Computed values

Calculations on the protolysis reaction HfF₄(g) + (CH₃)₃CNH₂(g) → Hf((CH₃)₃CNH)F₃(g) + HF(g) with collision-limit rate theory on ωB97M-V//ωB97X-D3(BJ) (remark: this method missed its lab check on rates; no saddle was found, and the real rate may be far lower) yield an upper bound on log10(k_∞/cm³ molecule⁻¹ s⁻¹) at 100 °C of -23.7, an upper bound on log10(k_∞/cm³ molecule⁻¹ s⁻¹) at 200 °C of -20.9, an upper bound on log10(k_∞/cm³ molecule⁻¹ s⁻¹) at 300 °C of -19.0 and an upper bound on log10(k_∞/cm³ molecule⁻¹ s⁻¹) at 400 °C of -17.7.